Calculated properties

Formula	System	Theory	Remark	⁷¹Ga NMR quadrupolar coupling parameter C_Q [MHz]	Electric field gradient asymmetry parameter
amorphous InGaZnO4 (cooled at 3 K/ps)	Ga atom (bonded to 4 O; to 5 O without the defect; 2.13 Å from the defect) at an O vacancy holding one H (charge +1; as H on metal; the missing O was bonded to 2 Ga and 1 Zn; nearest metals Ga at 1.7 Å, Zn at 1.8 Å, Ga at 2.1 Å, Zn at 3.6 Å and In at 3.6 Å)	r2SCAN	such values missed their lab check; a learned potential made the glass; includes a lasting rearrangement of the glass	-21.4	0.59